crystal & case & functional & remark & result \\
\hline
MgZnO2:Sb (space group Pmc2₁) with Sb substituting 12.5% of Zn, [Sb_Zn] = 2.6×10²¹ cm⁻³ & ordered alloy, charge-neutral dopants repeated periodically, cell at the pristine-host r2SCAN lattice, dopant site symmetry m (Cs), spin-orbit omitted & HSE06 on r²SCAN geometries & not checked against measurements; the host is distorted throughout the cell; another form is close in energy, and other methods may prefer it & total moment μ_tot per dopant 1 μB; on-site magnetic moment of antimony 0.39 μB; spin magnetic moment on the atoms coordinating Sb 0.21 μB \\
InAlP2 in the P-4m2 structure with 3.12% substitution of Al by Sn (3.4×10²⁰ cm⁻³) & ordered alloy, periodic dopants in charge state q = 0, undoped lattice parameters from r2SCAN, w/o SOC & r²SCAN & not checked against measurements; its carriers are neither clearly free nor bound & total moment μ_tot per dopant 0.82 μB; on-site magnetic moment of tin 0.13 μB; spin magnetic moment on the atoms coordinating Sn 0.27 μB \\
MgZnO2:Nb (space group Pmc2₁) with Nb substituting 12.5% of Mg, [Nb_Mg] = 2.6×10²¹ cm⁻³ & ordered alloy, periodic dopants in charge state q = 0, undoped lattice parameters from r2SCAN, w/o SOC & LAK on r²SCAN geometries & not checked against measurements & total moment μ_tot per dopant 2.06 μB; on-site magnetic moment of niobium 1.50 μB; spin magnetic moment on the atoms coordinating Nb 0.13 μB \\
WSe2 (2H polytype, P63/mmc) containing 3.2×10²⁰ N atoms per cm³ on 1% of its Se lattice sites & neutral dopants periodically arranged in the layered bulk, cell fixed to the undoped r2SCAN+rVV10 one, spin-orbit interaction omitted & r²SCAN on r²SCAN+rVV10 geometries & not checked against measurements; its carriers are neither clearly free nor bound & total moment μ_tot per dopant 0.75 μB; on-site magnetic moment of nitrogen 0.12 μB; spin magnetic moment on the atoms coordinating N 0.05 μB \\
InAs (space group F-43m) doped with 5.6×10²⁰ cm⁻³ Pb occupying 3.12% of the In sublattice & neutral impurity under periodic boundary conditions, site-symmetry group -43m, cell constrained to the undoped r2SCAN+rVV10 lattice & r²SCAN & not checked against measurements; the moment in the relaxation may come from a coarse k-mesh & total moment μ_tot per dopant 0.69 μB \\
heavily sulfur-doped AlSb (F-43m, 1.1×10²¹ dopant atoms/cm³ on 6.25% of the antimony sites) & non-SOC calculation, ordered array of charge-neutral dopants, undoped r2SCAN+rVV10 cell parameters & LAK on r²SCAN geometries & not checked against measurements; its carriers are neither clearly free nor bound & total moment μ_tot per dopant 0.32 μB; on-site magnetic moment of sulfur 0.01 μB; spin magnetic moment on the atoms coordinating S 0.06 μB \\
InAlP2 in the P-4m2 structure with 6.25% substitution of Al by Sn (6.8×10²⁰ cm⁻³) & ordered alloy, periodic dopants in charge state q = 0, undoped lattice parameters from r2SCAN, w/o SOC & TASK on r²SCAN geometries & not checked against measurements & total moment μ_tot per dopant 1 μB; on-site magnetic moment of tin 0.17 μB; spin magnetic moment on the atoms coordinating Sn 0.36 μB \\
α-Ga2O3 (R-3c) with Mo on 1.56% of the Ga sites (6.5×10²⁰ cm⁻³) & periodic array of neutral dopants, at the undoped r2SCAN lattice, no spin-orbit coupling & LAK on r²SCAN geometries & not checked against measurements & total moment μ_tot per dopant 3 μB; on-site magnetic moment of molybdenum 2.51 μB; spin magnetic moment on the atoms coordinating Mo 0.14 μB \\
3C-SiC (F-43m) with Be on 6.25% of the Si sites (3.0×10²¹ cm⁻³) & periodic array of neutral dopants, at the undoped r2SCAN lattice, site symmetry -43m, no spin-orbit coupling & TASK on r²SCAN geometries & not checked against measurements; another form is close in energy, and other methods may prefer it & total moment μ_tot per dopant 0.40 μB; on-site magnetic moment of beryllium 0.02 μB; spin magnetic moment on the atoms coordinating Be 0.16 μB \\
hexagonal AlN (P63mc) in which Sn substitutes for 1.39% of the Al (dopant concentration 6.7×10²⁰ cm⁻³) & periodic dopants in charge state q = 0, undoped lattice parameters from r2SCAN, w/o SOC & r²SCAN & not checked against measurements & total moment μ_tot per dopant 1 μB; on-site magnetic moment of tin 0.18 μB; spin magnetic moment on the atoms coordinating Sn 0.47 μB \\
Si-doped cubic BN (F-43m) with 1.56% of the N sites substituted (1.3×10²¹ cm⁻³) & without spin-orbit coupling, r2SCAN cell size and shape kept as before doping, periodically spaced neutral dopants, local point group 3m & LAK on r²SCAN geometries & not checked against measurements; another form is close in energy, and other methods may prefer it & total moment μ_tot per dopant 1 μB; on-site magnetic moment of silicon 0.22 μB; spin magnetic moment on the atoms coordinating Si 0.29 μB \\
Cl-doped 2H-MoS2 (P63/mmc, 6.25% of S sites substituted, 2.3×10²¹ cm⁻³) & bulk layered material, dopants in the neutral charge state, periodically repeated, pristine-host r2SCAN+rVV10 cell, 3m point symmetry at the dopant site, without SOC & TASK on r²SCAN+rVV10 geometries & not checked against measurements; another form is close in energy, and other methods may prefer it; its carriers are neither clearly free nor bound & total moment μ_tot per dopant 0.82 μB; on-site magnetic moment of chlorine 0.05 μB; spin magnetic moment on the atoms coordinating Cl 0.89 μB \\